| Crystal | Symmetry | System | Method | Remark | Result |
|---|---|---|---|---|---|
| Tl4AsP3S8Se8 | C2 | - | PET-OMat-S (machine-learned potential) | - | lowest optical-branch frequency at the BZ center (negative for an imaginary mode) 26.33 cm⁻¹ |
| AuCu$_{2}$In$_{2}$NiTa$_{2}$ | #115 | - | hybrid DFT (HSE06) | - | lowest optical-branch frequency at the BZ center (negative for an imaginary mode) 51.61 cm⁻¹ |
| Co$_{7}$Ir$_{2}$Y$_{3}$ | #166 | - | SevenNet-0 (machine-learned potential) | - | lowest optical-branch frequency at the BZ center (negative for an imaginary mode) 52.91 cm⁻¹ |
| C$_{4}$TaV$_{5}$ | #83 | - | hybrid DFT (HSE06) | - | lowest optical-branch frequency at the BZ center (negative for an imaginary mode) 147.7 cm⁻¹ |
| LiLaTe2 | R-3m | - | MACE-MPA-0+D3(BJ) (machine-learned potential) | - | lowest optical-branch frequency at the BZ center (negative for an imaginary mode) 91.32 cm⁻¹ |
| hcp copper | - | (0001)-plane biaxial strain: +4.5%, cell clamped out of plane | DFT (PBEsol) | - | lowest optical-branch frequency at the BZ center (negative for an imaginary mode) 109.0 cm⁻¹ |
| Li$_{2}$S$_{2}$SiTe$_{2}$Zn | #5 | - | PET-MAD-S 1.6 (machine-learned potential) | - | lowest optical-branch frequency at the BZ center (negative for an imaginary mode) 74.00 cm⁻¹ |
| O$_{4}$PtSn | #10 | - | SevenNet-l3i5 (machine-learned potential) | doubtful | lowest optical-branch frequency at the BZ center (negative for an imaginary mode) 74.92 cm⁻¹ |
| BaO$_{3}$Pd | #194 | - | DFT (PBEsol) | - | lowest optical-branch frequency at the BZ center (negative for an imaginary mode) -60.34 cm⁻¹; average ε$_{∞}$ 5.777; n$_{∞}$ (orientational average) 2.403 |
| C$_{2}$H$_{8}$Cl$_{2}$N$_{4}$S$_{2}$Zn | #2 | - | MACE-MPA-0+D3(BJ) (machine-learned potential) | - | lowest optical-branch frequency at the BZ center (negative for an imaginary mode) 34.25 cm⁻¹ |
| AlMo$_{5}$Nb$_{6}$ | #71 | - | PET-OMat-S (machine-learned potential) | - | lowest optical-branch frequency at the BZ center (negative for an imaginary mode) 129.8 cm⁻¹ |
| Al$_{4}$AsGaSb$_{4}$ | #160 | - | PET-OMAD-S (machine-learned potential) | - | lowest optical-branch frequency at the BZ center (negative for an imaginary mode) 37.26 cm⁻¹ |
| GeSeTe | - | isolated sheet, biaxial in-plane strain ε = +1% | SOGGA | - | lowest optical-branch frequency at the BZ center (negative for an imaginary mode) 74.45 cm⁻¹ |
| Cs2TeCl2Br4 | I4/mmm | - | PET-OMat-S+D3(BJ) (machine-learned potential) | - | lowest optical-branch frequency at the BZ center (negative for an imaginary mode) 23.08 cm⁻¹ |
| InNb$_{2}$Sn$_{3}$ | #43 | - | PET-MAD-S 1.6 (machine-learned potential) | - | lowest optical-branch frequency at the BZ center (negative for an imaginary mode) -40.37 cm⁻¹ |
| MgHfZn | P4/nmm | - | PET-OMat-S (machine-learned potential) | - | lowest optical-branch frequency at the BZ center (negative for an imaginary mode) 87.03 cm⁻¹ |
| GaHgIr$_{2}$ | #225 | - | vdW-DF-cx | - | lowest optical-branch frequency at the BZ center (negative for an imaginary mode) 112.3 cm⁻¹ |
| CdMg$_{4}$S$_{3}$Se$_{2}$ | #160 | - | PET-MAD-S 1.6 (machine-learned potential) | - | lowest optical-branch frequency at the BZ center (negative for an imaginary mode) 60.31 cm⁻¹ |
| LaLuP2 | P4/mmm | - | PET-OMat-S (machine-learned potential) | - | lowest optical-branch frequency at the BZ center (negative for an imaginary mode) 80.64 cm⁻¹ |
| BaFNaSe | #129 | - | SevenNet-0 (machine-learned potential) | - | lowest optical-branch frequency at the BZ center (negative for an imaginary mode) 44.59 cm⁻¹ |
| hexagonal close-packed palladium | - | - | PET-OMat-S (machine-learned potential) | - | lowest optical-branch frequency at the BZ center (negative for an imaginary mode) 71.39 cm⁻¹ |
| C2H6Cd | P21/c | at 4 GPa | rVV10 | - | lowest optical-branch frequency at the BZ center (negative for an imaginary mode) 38.15 cm⁻¹ |
| CsCdCoH6 | P312 | - | PET-OMat-S (machine-learned potential) | - | lowest optical-branch frequency at the BZ center (negative for an imaginary mode) 35.19 cm⁻¹ |
| Ir$_{3}$NiPt$_{2}$ | #12 | - | hybrid DFT (HSE06) | - | lowest optical-branch frequency at the BZ center (negative for an imaginary mode) 94.60 cm⁻¹ |
| Y2Pt2Ga3 | C2/m | - | SevenNet-l3i5 (machine-learned potential) | - | lowest optical-branch frequency at the BZ center (negative for an imaginary mode) 60.67 cm⁻¹ |
| AgCr$_{4}$S$_{8}$Zn | #216 | - | DFT (PBEsol) | - | lowest optical-branch frequency at the BZ center (negative for an imaginary mode) 88.46 cm⁻¹ |
| B$_{5}$N$_{4}$Sb | #44 | - | PET-MAD-S 1.6 (machine-learned potential) | - | lowest optical-branch frequency at the BZ center (negative for an imaginary mode) -487.2 cm⁻¹ |
| rock-salt InN | Fm-3m | -0.8% biaxial strain in the (001) plane | WC | - | lowest optical-branch frequency at the BZ center (negative for an imaginary mode) 253.3 cm⁻¹ |
| GeMnO$_{4}$ | #12 | - | rVV10 | - | lowest optical-branch frequency at the BZ center (negative for an imaginary mode) 160.3 cm⁻¹ |
| BaF$_{2}$Sr | #166 | - | PET-MAD-S 1.6 (machine-learned potential) | - | lowest optical-branch frequency at the BZ center (negative for an imaginary mode) 75.80 cm⁻¹ |
| Co$_{5}$Fe$_{2}$Ni$_{3}$ | #38 | - | SevenNet-0 (machine-learned potential) | - | lowest optical-branch frequency at the BZ center (negative for an imaginary mode) 67.88 cm⁻¹ |
| CuInSTe | #160 | - | hybrid DFT (HSE06) | - | lowest optical-branch frequency at the BZ center (negative for an imaginary mode) 36.91 cm⁻¹ |